First-principles data

With GGA-PBE, we obtain for monoclinic V3In3N8 (space group Pm, #6) ((001) biaxial strain, ε = +2.4%) a lattice constant a of 8.336 Å, a lattice constant b of 3.419 Å, a lattice constant c of 8.271 Å, a density of 4.745 g/cm³, a mean distance to the nearest neighbour of 1.889 Å and a shortest distance from N to its first shell of neighbours of 1.712 Å.